Calculated properties

According to r²SCAN+SOC, Ge substituting for Sn in SrAuZn2Sn (space group I4mm) (20% Ge) has an electronic DOS in a window of about ±0.4 eV centered on the Fermi energy of 0.328 states/eV per atom.
At the HSE06 level, the (100) surface of TiIn2 (space group Cmmm) (4.2 Å film) shows a theoretical E_gap of 0.00 eV.
At the r2SCAN level, aluminum-site gallium (site 2 of 3) in InAl3N2P2 (space group P3m1) (1 in 12) shows a cell length a of 3.524 Å, a cell parameter along the c axis of 12.05 Å, a ⟨d⟩ from the doped site to its 3 NNs of 2.181 Å and a relative change in volume per atom of 0.438 %.
At the r2SCAN level, Ca5S4Se(010) (space group C2/m) (6.0 Å film) shows an electron affinity χ of 2.38 eV.
At the BLYP level, Ta3CN2 (space group P-6m2) shows an electronic DOS in a window of about ±0.4 eV centered on the Fermi energy of 0.380 states/eV per atom.
According to PBEsol, the (110) surface of Hf6N5 (space group C2/m) (4.6 Å film) has a theoretical E_gap of 0.00 eV.
At the PBEsol level, a (101) slab of Y4ZnAl (about 10 Å thick, with Lu for the outermost Y) shows a mean nearest-neighbor separation of 3.008 Å, a vertical height h between the lowest and highest atoms of 8.931 Å and a nearest-neighbor distance between a substituted site and the rest of the film of 2.911 Å.
According to WC, a neutral hydrogen interstitial in CuRhF6 (space group R-3) (32-atom cell, from the pure elements) (remark: doubtful: it includes the strain energy of another functional's geometry) has an E_form of -1.13 eV.
According to HSE06, silicon-site tin (site 1 of 4) in silicon dioxide (space group P1) (1 in 16) (remark: doubtful: it includes the strain energy of another functional's geometry) has a substitution energy of 5.05 eV.
At the r2SCAN level, Ti5Co3Al2(110) (space group P4/mmm) (8.1 Å film) (remark: doubtful) shows a mean nearest-neighbor separation of 2.569 Å, a film thickness (nucleus to nucleus) of 6.460 Å and a shortest nearest-neighbor distance of 2.396 Å.
At the r2SCAN level, selenium-site iodine in a sheet of vanadium diselenide (12.5% I) (remark: doubtful) shows an electron affinity χ of 4.66 eV.
At the r2SCAN level, scheelite-type sodium perrhenate(001) (8.7 Å film) shows an electron affinity χ of 4.58 eV.